First-principles data

- amorphous HfO$_2$ with 6.7×10¹⁴ OH/cm², reaction O-H* + MoCl5 → O-MoCl4* + HCl at a full inhibitor layer of trimethoxy(propyl)silane (bound by Si(nPr)(OMe)3 + H* → SiC5H13O2* + CH4O; 2.5 per nm²), slab cell with a surface area of 1.19 nm²: HSE06-D3(BJ)//r2SCAN+rVV10 (remark: not checked against measurements; from a constrained structure, not a true saddle; its electronic state is in doubt; one patch of a glass that a learned potential made; the true top may be higher) activation barrier relative to the adsorbed state 1.61 eV
- bare copper(111), reaction Ru(tmm)(CO)3 → Ru(tmm)(CO)2* + CO* (Ru(tmm)(CO)3 = tricarbonyl(trimethylenemethane)ruthenium), slab cell with a surface area of 0.88 nm²: optB88-vdW//r2SCAN+rVV10 (remark: r2SCAN+rVV10 missed its lab check on barriers; a lower, reacted state exists; an approximate top, which may be no true saddle) activation barrier relative to the adsorbed state 0.16 eV
- bare Ru(0001), bis(cyclopentadienyl)cobalt adsorbed on a full inhibitor layer of bis(dimethylamino)dimethylsilane (bound by SiMe2(NMe2)2 → SiC6H17N2* + ½ H2; 1.9 per nm²), 1.57 nm² cell: optB88-vdW//r2SCAN+rVV10 (remark: not checked against measurements) adsorption energy for molecular (undissociated) adsorption, negative if favourable -0.86 eV
- bare tungsten(110), reaction Hf(NMe2)4 → C8H23HfN4* + H* (by C-H scission; Hf(NMe2)4 = tetrakis(dimethylamido)hafnium) at a full inhibitor layer of butylsilane (bound by SiH3(nBu) → SiC4H11* + ½ H2; 4.7 per nm²), 1.48 nm² periodic slab, gas held at 10 Pa: transition-state theory on r2SCAN+rVV10 (remark: not checked against measurements; with estimated vibrations) Arrhenius activation energy for reaction from the adsorbed state (250 °C) 2.45 eV, log10 of the forward prefactor in s⁻¹ at 250 °C, with the adsorbed state as the initial state 8.5, log10 of the rate constant from the adsorbed state in s⁻¹ at 250 °C -15.1, log10 of the reactive sticking probability at 250 °C -29.3
- amorphous SiO$_2$ with 4.1×10¹⁴ OH/cm², reaction O-[C3H9Si]* + Co(iPr-amd)2 → O-Co(iPr-amd)* + [C3H9Si]iPr-amd (Co(iPr-amd)2 = bis(N,N'-diisopropylacetamidinato)cobalt) at a full inhibitor layer of (dimethylamino)trimethylsilane (bound by SiMe3(NMe2) + H* → SiC3H9* + C2H7N; 2.8 per nm²), slab cell with a surface area of 1.45 nm²: r2SCAN+rVV10 (remark: not checked against measurements; one patch of a glass that a learned potential made; the slab has a lower form) ΔE, separated reactants → adsorbed products 1.57 eV
- clean TiN (100) facet, reaction Ru(tmm)(CO)3 → Ru(tmm)(CO)2* + CO* (Ru(tmm)(CO)3 = tricarbonyl(trimethylenemethane)ruthenium) at a full inhibitor layer of butylsilane (bound by SiH3(nBu) → SiC4H11* + ½ H2; 5.6 per nm²), less one molecule per cell,, slab cell with a surface area of 1.78 nm²: r2SCAN+rVV10 (remark: an unconfirmed saddle) TS bond length of the reacting Ru–C pair 3.07 Å, TS bond length of the reacting C–Ti pair 7.07 Å